DFT results

ScNiRhIn in F-43m | DFT-r2SCAN | intraband plasma frequency: 5.04 eV | Fermi-surface rms average of vF: 4.41 ×10⁵ m/s | electrical resistivity times electron MFP: 9.93 ×10⁻¹⁶ Ω m² | transport spin polarisation: 38 %
LaPt2Au3 in P6/mmm | DFT-r2SCAN | intraband plasma frequency: 3.63 eV | Fermi-surface rms average of vF: 6.83 ×10⁵ m/s | electrical resistivity times electron MFP: 27.2 ×10⁻¹⁶ Ω m² | minimum plasma frequency: 3.13 eV | largest principal value of ωp: 4.46 eV | product of resistivity and electron mean free path along the most favourable axis: 19.2 ×10⁻¹⁶ Ω m²
Hf2Mo3Al4 in Fmmm | DFT-r2SCAN | intraband plasma frequency: 4.00 eV | Fermi-surface rms average of vF: 4.40 ×10⁵ m/s | electrical resistivity times electron MFP: 14.9 ×10⁻¹⁶ Ω m² | minimum plasma frequency: 3.56 eV | largest principal value of ωp: 4.40 eV | product of resistivity and electron mean free path along the most favourable axis: 12.4 ×10⁻¹⁶ Ω m²
Sr4CaB3N6 in Im-3m | DFT-r2SCAN | intraband plasma frequency: 1.95 eV | Fermi-surface rms average of vF: 2.12 ×10⁵ m/s | electrical resistivity times electron MFP: 31.0 ×10⁻¹⁶ Ω m²
Zr2Ni2Sn in P4/mbm | DFT-r2SCAN | intraband plasma frequency: 3.67 eV | Fermi-surface rms average of vF: 4.39 ×10⁵ m/s | electrical resistivity times electron MFP: 16.7 ×10⁻¹⁶ Ω m² | minimum plasma frequency: 2.43 eV | largest principal value of ωp: 5.34 eV | product of resistivity and electron mean free path along the most favourable axis: 8.06 ×10⁻¹⁶ Ω m²
NbNi2Pt8 in C2/m | DFT-r2SCAN | intraband plasma frequency: 3.10 eV | Fermi-surface rms average of vF: 2.38 ×10⁵ m/s | electrical resistivity times electron MFP: 13.8 ×10⁻¹⁶ Ω m² | minimum plasma frequency: 2.79 eV | largest principal value of ωp: 3.28 eV | product of resistivity and electron mean free path along the most favourable axis: 12.0 ×10⁻¹⁶ Ω m²
ZnSc6S4 in Cmcm | DFT-r2SCAN | intraband plasma frequency: 2.44 eV | Fermi-surface rms average of vF: 2.72 ×10⁵ m/s | electrical resistivity times electron MFP: 24.0 ×10⁻¹⁶ Ω m² | minimum plasma frequency: 2.13 eV | largest principal value of ωp: 2.69 eV | product of resistivity and electron mean free path along the most favourable axis: 19.4 ×10⁻¹⁶ Ω m²
La2IrZnC in P4/mmm | DFT-r2SCAN | intraband plasma frequency: 4.21 eV | Fermi-surface rms average of vF: 5.12 ×10⁵ m/s | electrical resistivity times electron MFP: 15.6 ×10⁻¹⁶ Ω m² | minimum plasma frequency: 4.08 eV | largest principal value of ωp: 4.46 eV | product of resistivity and electron mean free path along the most favourable axis: 13.8 ×10⁻¹⁶ Ω m²
Y2NiS in Cmcm | DFT-r2SCAN | intraband plasma frequency: 3.02 eV | Fermi-surface rms average of vF: 3.36 ×10⁵ m/s | electrical resistivity times electron MFP: 19.9 ×10⁻¹⁶ Ω m² | minimum plasma frequency: 1.45 eV | largest principal value of ωp: 3.78 eV | product of resistivity and electron mean free path along the most favourable axis: 13.2 ×10⁻¹⁶ Ω m²
La7AsN5 in Cmcm | DFT-r2SCAN | intraband plasma frequency: 2.23 eV | Fermi-surface rms average of vF: 3.74 ×10⁵ m/s | electrical resistivity times electron MFP: 39.7 ×10⁻¹⁶ Ω m² | minimum plasma frequency: 1.16 eV | largest principal value of ωp: 2.80 eV | product of resistivity and electron mean free path along the most favourable axis: 26.6 ×10⁻¹⁶ Ω m²
Sc3Pd2Ga9 in Immm | DFT-r2SCAN | intraband plasma frequency: 2.46 eV | Fermi-surface rms average of vF: 4.21 ×10⁵ m/s | electrical resistivity times electron MFP: 39.3 ×10⁻¹⁶ Ω m² | minimum plasma frequency: 2.25 eV | largest principal value of ωp: 2.81 eV | product of resistivity and electron mean free path along the most favourable axis: 32.8 ×10⁻¹⁶ Ω m²
BaNi2Ga in R-3m | DFT-r2SCAN | intraband plasma frequency: 3.70 eV | Fermi-surface rms average of vF: 4.83 ×10⁵ m/s | electrical resistivity times electron MFP: 19.0 ×10⁻¹⁶ Ω m² | minimum plasma frequency: 1.79 eV | largest principal value of ωp: 4.35 eV | product of resistivity and electron mean free path along the most favourable axis: 14.2 ×10⁻¹⁶ Ω m²